DFT results

silicon-rich hydrogenated amorphous silicon nitride (SiN:H) with 13% H (modelled as Si52N56H16), reaction Si-Si + NH3 → Si-NH2 + H-Si of one molecule with one Si-Si bond, at one 2.37 Å bond picked for a low product, with the attacked Si bonded to 3 N and 1 Si, and the leaving Si to 3 N and 1 Si at angles of 98°, 98° and 117° to the bond by r²SCAN on r²SCAN+rVV10 geometries (remark: barely checked against measurements; the glass is a bond-switching model; other bonds change too; probably about 0.2 eV too low, to judge by coupled cluster on molecules; includes the molecule's move from another atom, where it may react more easily) → barrier height from the molecule's lowest-energy configuration adjacent to the bond 1.86 eV
Si(001)-2×1 with all other surface sites capped by H, band of the wag of GeH2 bonded to two Ge (one mode per cell) at the reacting site after the step Ge2H6(g) → Ge2H5* + H* (at the two atoms of one dimer (bare Ge and bare Ge)), cell covering 2.4 square nanometres by r²SCAN+rVV10 (remark: the product may have lower forms) → fraction of the band's vibrational character from the assigned motion 74 %